substitutional N on an O site near the amorphous Al2O3/amorphous InGaZn4O7 interface, in the amorphous InGaZn4O7, 6.4 Å away from interface 1 | DFT-r2SCAN (remark: one site in one model; one charge is only metastable; the glass itself may hold the carrier; includes a wider rearrangement of the stack; the same calculation in HSE06 missed its lab check) | thermodynamic charge-state transition energy (+4/+3) measured from the valence band top of amorphous InGaZn4O7 -0.02 eV
O-deficient site (V_O) with added N close to the a-HfO2/a-InGaZn4O7 interface, in the amorphous InGaZn4O7, 2.7 Å away from interface 1 | DFT-HSE06 (remark: one site in one model; the glass itself may hold the carrier; the passivant doesn't stay bonded at the defect; the defect moves or rebonds away from this site; includes a wider rearrangement of the stack; an unsure charge correction; its depth differs with its charge; this method missed its lab check) | thermodynamic charge-state transition energy (+5/+4) measured from the valence band top of amorphous InGaZn4O7 1.75 eV